With PBEsol ΔSCF on r2SCAN+rVV10 geometries, we obtain for a surface Ga atom (bonded to 3 O, and to 2 F of the adsorbate; 1.5 Å below the adsorbate-free surface's top heavy atom) beside reacted MoF6 (split into F5MoO (with O from the slab, on Ga) and F (on Ga)) on hydroxylated (010) surface of β-Ga2O3 with OH densities of 5.8 nm⁻² (terminal) and 5.8 nm⁻² (bridging) (surface concentration Γ = 0.73 nm⁻²) (remark: its lab check passed, but had no case like this; other products may be lower) a core-level Ga 2p3/2 binding-energy shift (relative to the substrate's own line) of 0.39 eV.
With HSE06 ΔSCF on r2SCAN+rVV10 geometries, we obtain for a surface Ga atom (bonded to H and 3 N; 0.2 Å above the adsorbate-free surface's top heavy atom) beside reacted SiH4 (split into SiH3 (on N) and H (on Ga)) on GaN(10-10) (clean surface) (surface concentration Γ = 1.01 nm⁻²) (remark: its lab check passed, but had no case like this; other products may be lower) a core-level Ga 2p3/2 binding-energy shift (relative to the substrate's own line) of 0.45 eV.
Calculations on a surface Ga atom (bonded to 4 O; 4.7 Å below the adsorbate-free surface's top heavy atom) beside the adsorbed product of the step O-H* + O-AlMeCl* → (O)2AlCl* + CH4 (earlier: AlMe2Cl monomer binds at O-H and loses Me as CH4) on amorphous InGaZnO4 surface at a coverage of 6.9 OH per nm² (surface concentration Γ = 0.86 nm⁻²) with PBEsol ΔSCF on r2SCAN+rVV10 geometries (remark: its lab check passed, but had no case like this; one small patch, and a learned potential made the glass; the surface is metastable, as it has a lower form; the product may have lower forms) yield a core-level Ga 2p3/2 binding-energy shift (relative to the substrate's own line) of -0.16 eV.
Calculations on a surface Ga atom (bonded to 3 As, and to N of the adsorbate; 0.4 Å below the adsorbate-free surface's top heavy atom) beside the adsorbed product of the step N2H4 → NHNH2* + H* (N2H4 dissociates at a bond to H) on GaAs(110) (clean surface) (surface concentration Γ = 0.74 nm⁻²) with r2SCAN ΔSCF on r2SCAN+rVV10 geometries (remark: its lab check passed, but had no case like this; the product may have lower forms) yield a core-level Ga 2p3/2 binding-energy shift (relative to the substrate's own line) of 0.33 eV, an initial-state part of the Ga 2p3/2 shift (relative to the substrate's own line) of 0.03 eV and a final-state (screening) part of the Ga 2p3/2 shift (relative to the substrate's own line) of 0.30 eV.
With PBEsol ΔSCF on r2SCAN+rVV10 geometries, we obtain for a Ga atom (bonded to 3 C, and to Ge of the surface) of intact adsorbed GaEt3 on bare Ge(100), with buckled dimers (p(2×2)) (coverage 0.78 per nm²) (remark: not checked against measurements; at best metastable, as a reacted form is lower) a core-level Ga 2p3/2 binding-energy shift (relative to Ga bonded to 3 C in gaseous GaEt3) of -2.27 eV.